Computed values

[r2SCAN+rVV10//rev-vdW-DF2] dissociation of adsorbed CH3CH2CH2CH into adsorbed CH3CH2CH2C and H on the Co/Si-terminated CoSi(100) surface (remark: the same calculation in rev-vdW-DF2 missed its lab check; the slab's lower magnetic state isn't used): energy barrier for the surface reaction from the adsorbed initial state = 0.76 eV
[optB88-vdW//rev-vdW-DF2] the reaction SiCl3CH3* → CH3* + SiCl3* on Si-terminated tetragonal MoSi2(112) (remark: the same calculation in rev-vdW-DF2 missed its lab check; a lower path, on which other bonds change too, may exist): energy barrier for the surface reaction from the adsorbed initial state = 1.71 eV, saddle-point energy with respect to the gaseous reactant = 1.16 eV
[rev-vdW-DF2] reaction Ru(acac)3* → Ru(CH3C(O)CHC(CH2)O)(acac)2* + H* on Ru(0001) precovered with 3.8 NH per nm², 1.59 nm² cell, acac: acetylacetonate (remark: this method missed its lab check on clean surfaces' barriers): energy barrier for the surface reaction from the adsorbed initial state = 0.13 eV, TS energy shift, covered minus clean surface, gas-referenced = 0.97 eV
[rev-vdW-DF2] H atom transfer from adsorbed CH3NH to the Si-terminated NbSi2(10-12) surface, leaving CH2NH* (remark: this method missed its lab check): energy barrier for the surface reaction from the adsorbed initial state = 1.36 eV
[optB88-vdW//rev-vdW-DF2] dissociation of adsorbed CH3CH into adsorbed CH2CH and H on the Al/Ni-terminated NiAl(110) surface (remark: the same calculation in rev-vdW-DF2 missed its lab check): energy barrier for the surface reaction from the adsorbed initial state = 0.66 eV
[optB88-vdW//rev-vdW-DF2] CH2C(O)CHC(CH2)O(a) → CH2C(O)CHC(CH)O(a) + H(a) on the Mo(111) facet (remark: the same calculation in rev-vdW-DF2 missed its lab check): energy barrier for the surface reaction from the adsorbed initial state = 1.01 eV
[RPBE//rev-vdW-DF2] *SiH2N(C(CH3)(NCH3))(CH3) dissociation to *SiHN(C(CH3)(NCH3))(CH3) + *H on the Si termination of RhSi(011) (MnP-type cell with b < a < c): energy barrier for the surface reaction from the adsorbed initial state = 0.20 eV
[rev-vdW-DF2] decomposition of surface-bound HCOO to surface-bound CO2 and H on Rh(111) with 11.9 coadsorbed F atoms per nm², surface cell area 1.01 nm² (remark: this method missed its lab check on clean surfaces' barriers; the barrier may be too high, as the path starts above the reactants' lowest state; the saddle is mainly another motion than the bond's breaking): energy barrier for the surface reaction from the adsorbed initial state = 1.07 eV, reverse activation barrier from the separately adsorbed products = 1.55 eV
[RPBE//rev-vdW-DF2] the reaction Ru(chd)* → Ru(cyclo[CH2CHCHCHCHCH])* + H* on Al-terminated RuAl(100), chd: 1,3-cyclohexadiene (remark: the barrier may be too low, as DFT didn't follow the whole path): energy barrier for the surface reaction from the adsorbed initial state = 0.54 eV
[r2SCAN+rVV10//rev-vdW-DF2] Br atom transfer from adsorbed SiBrCl3 to the Si-terminated Mo5Si3(110) surface, leaving SiCl3* (remark: the same calculation in rev-vdW-DF2 missed its lab check; DFT didn't follow the whole path): energy barrier for the surface reaction from the adsorbed initial state = 0.53 eV, saddle-point energy with respect to the gaseous reactant = 0.06 eV
[rev-vdW-DF2] reaction BC* → B* + C* on Al/Sc-terminated Al3Sc(111) (remark: this method missed its lab check): energy barrier for the surface reaction from the adsorbed initial state = 1.02 eV
[r2SCAN+rVV10//rev-vdW-DF2] reaction TaCp(CO)4* → Ta(cyclo[CCHCHCHCH])(CO)4* + H* on Al-terminated Al3Ta(110) (remark: the same calculation in rev-vdW-DF2 missed its lab check): energy barrier for the surface reaction from the adsorbed initial state = 1.62 eV, saddle-point energy with respect to the gaseous reactant = 0.69 eV